HSE06 hybrid DFT gives Cs₂PdZnBr₆ (I4/mmm, no. 139) an onset of strong absorption (10 per μm) of 2.995 eV, a reflectance at 589 nm of 11.87 %, a refractive index at 589 nm of 2.051, an extinction coefficient at 589 nm of 0.000, a refractive index at 193 nm of 1.970 and an extinction coefficient at 193 nm of 0.184.

HSE06 hybrid DFT gives Ti₃Si₄C₇ (R3m, no. 160) (at 4.5 GPa) an onset of strong absorption (10 per μm) of 1.993 eV, a reflectance at 589 nm of 36.38 %, a refractive index at 589 nm of 3.881, an extinction coefficient at 589 nm of 0.759, a refractive index at 193 nm of 2.199 and an extinction coefficient at 193 nm of 1.630.